Calculations on AlMn2Ge2 (space group Cm, monoclinic) with r2SCAN meta-GGA yield a volume of 15.2 Å³/atom.